Simulation summary

We ran RPBE on a 6-atom Zn cluster on Co(0001) (unreacted with the surface) (remark: the same calculation in r2SCAN+rVV10 missed its lab check; a larger cell may hold a lower, longer shape) and found that its energy of the heaped or upright form less the flat-lying form is 0.20 eV.
We ran r2SCAN on HSE06 geometries on a scandium–yttrium defect pair (Sc_{Hf}–Y_{Hf}) in m-hafnia (charge -1, spin 1/2, about C1 symmetry, nucleus: O with 2 Hf at 2.03 to 2.12 Å and 1 Sc at 2.06 Å, 2.8 Å from the atom with the most spin) (remark: this charge is never the stable one; in a test radical the isotropic part was over 25% off the all-electron value) and found that its isotropic ¹⁷O hyperfine coupling a is -11.4 MHz and its axial ¹⁷O hyperfine coupling b (A∥ = a + 2b) is -11.2 MHz.
When wurtzite CdSe (P63mc) with Br on 1.39% of the Se sites (2.4×10²⁰ cm⁻³) (periodic array of neutral dopants, at the undoped r2SCAN+rVV10 lattice, no spin-orbit coupling) is calculated with DFT (r2SCAN) (remark: the same calculation in HSE06 missed its lab check), the rise of the absorption edge (undoped host with as many electrons in rigid bands) is 0.905 eV, the optical effective mass (undoped host with as many electrons in rigid bands) is 0.260 m_e and the unscreened plasma energy (undoped host with as many electrons in rigid bands) is 1.14 eV.
We ran RPBE//r2SCAN+rVV10 on the reaction Al(SCH3)2* + F* + CH3SH(g) → Al(SCH3)3* + HF(g) at a top Al atom (originally bonded to 3 O and 3 F) on surface-fluorinated α-Al2O3(0001), 15.3 F nm⁻² (1.37 nm² supercell) (remark: not checked against measurements; a state may be metastable) and found that its reaction energy of the ligand's uptake is 0.79 eV.
We ran r2SCAN+rVV10 on the reaction GaMe3 → GaMe2* + Me* (dissociative adsorption) on pristine wurtzite ZnO(10-10) (1.34 nm² supercell) (remark: not checked against measurements) and found that its adsorption energy before reaction (negative if bound) is -1.78 eV and its reaction energy (from the separated reactants to the product) is -1.85 eV.
When O_i near the a-La2O3/a-SiO2 interface (layer: amorphous La2O3, distance from interface 1: 5.3 Å, bonded atoms: 3 La + 1 O (charge +2), 4 La (charge -2)) is calculated with DFT (r2SCAN) (remark: one site in one model; includes a wider rearrangement of the stack; the defect moves or rebonds away from this site; the same calculation in HSE06 missed its lab check), the effective correlation energy U (charge -1) is -0.77 eV.
We ran DFT (r2SCAN) on ZrO2 (P21/c) (baddeleyite structure, axes a < b < c, β = 99°, in shear on (110) along [00-1], other stresses relaxed) and found that its volume change (at 11.4% shear strain) is 1.6 %, its volume change (at 11.8% shear strain) is 1.8 % and its volume change (at 12.2% shear strain) is 2.3 %.
When an O atom (bonded to 1 In, 2 Ga and 1 Zn; 3.59 Å from the defect) at interstitial H (charge +1; as a hydroxyl; nearest metals Ga at 2.4 Å, In at 2.6 Å, Ga at 2.7 Å, Ga at 3.1 Å and Ga at 3.2 Å) in non-crystalline In–Ga–Zn oxide with [In]:[Ga]:[Zn] = 3:2:1 is calculated with HSE06 on r2SCAN geometries (remark: such values missed their lab check; a learned potential made the glass; includes a lasting rearrangement of the glass; the sign means little, as η is near 1), the quadrupole coupling C_Q of ¹⁷O is 3.42 MHz.
When the elementary step SiH3N(CH3)2* → SiH2N(CH3)2* + H* on CoSi(100) (Co/Si termination, PF3 precoverage 4.3 nm⁻²) (supercell area of 1.17 nm²) is calculated with r2SCAN+rVV10//rev-vdW-DF2 (remark: the same calculation in rev-vdW-DF2 missed its lab check on clean surfaces' barriers; an adsorbed state may be short-lived; the slab's lower magnetic state isn't used), the activation barrier from the adsorbed reactant is 0.08 eV.
When the N2 adsorbate on the Ir(111) slab with a pre-existing adlayer of 1.9 Cp rings/nm² (supercell area of 1.61 nm²) is calculated with optB88-vdW//rev-vdW-DF2 (remark: the same calculation in rev-vdW-DF2 missed its lab check on clean surfaces; the layer has a lower arrangement that the search missed; the clean surface's cell may differ in width), the change in adsorption energy from the clean surface (positive if weaker) is 0.01 eV.
When the reaction N-Ti(NH2)2(NMe2)* + NH3 → N-Ti(NH2)3* + HNMe2 (co-reactant's ligand exchange; following N-H* + Ti(NMe2)4 → N-Ti(NMe2)3* + HNMe2 and then N-Ti(NMe2)3* + NH3 → N-Ti(NH2)(NMe2)2* + HNMe2 and then N-Ti(NH2)(NMe2)2* + NH3 → N-Ti(NH2)2(NMe2)* + HNMe2; the grafted Ti is bonded to one NH of the surface) on β-Si3N4(0001) with 6.0 NH2 and 6.0 NH per nm² (1.50 nm² cell) is calculated with HSE06-D3(BJ)//r2SCAN+rVV10 with a ωB97M-V cluster correction (remark: not checked against measurements), the adsorption energy before reaction (negative if bound) is -0.50 eV, the reaction energy (from the separated reactants to the separated products) is 0.24 eV, the reaction energy (from the separated reactants to the adsorbed products, before desorption) is 0.13 eV and the desorption energy of the gaseous product is 0.11 eV.
We ran r2SCAN+rVV10 on the (001) surface plane of P (phosphorus) (Cmce) (black-phosphorus-type structure, axes a < c < b, 17.9 Å slab, with a stepped cut in a cell of 3.30 × 10.68 Å, for the P atom 2.36 Å below the outermost atom) and found that its Bader charge is 0.00 e and its shortest P-P distance is 2.235 Å.